With r2SCAN+U, we obtain for Na3Dy4Cu24PdO32 (Imm2) a ΔHf of -1.3 eV per atom.
With r2SCAN+rVV10, we obtain for Y2ZnSe4 (Pnma) a theoretical density of 4.91 g/cm^3, an energy relative to competing phases of 23 meV per atom and a cohesive energy (E_coh) of 4.80 eV per atom.
With r2SCAN, we obtain for Hf3Ti3C2N3 (Cm) an average volume per atom of 12 Å³/atom.
With HSE06, we obtain for Ca3Y2O6 (P-3m1) a calculated electronic band gap of 5.4 eV.
Calculations on the (120) surface of YZr4O9 (P1) with r2SCAN+rVV10 (remark: may be polar) yield a surface energy σ of 1.2 J/m2.
With r2SCAN, we obtain for the (411) NiZn4 surface (Im-3m) (no spin) a surface energy σ of 1.1 J/m2.
With r2SCAN, we obtain for the (0001) Al8B4C3 surface (R-3c) (remark: may be polar) a surface energy σ of 1.9 J/m2.
Calculations on M'-LuTaO4 (P2/c) with HSE06 yield a calculated minimum direct band gap of 6.12 eV.
With r2SCAN+rVV10, we obtain for Cd4ZnBe3S8 (Pc) an average volume per atom of 20 Å³/atom.
Calculations on Pd5Cu2Ge (Pbam) with r2SCAN yield a shear modulus μ of 47 GPa and an elastic modulus (E) of 130 GPa.
With r2SCAN+rVV10, we obtain for Ac2GaN3 (Pnma) a bulk elastic modulus of 120 GPa.
With HSE06, we obtain for Sr8LaTa6O24 (P1) (remark: the magnetic order is undecided) a largest atom-resolved magnetic moment of 0.16 μB and a μ0M of 0.02 T.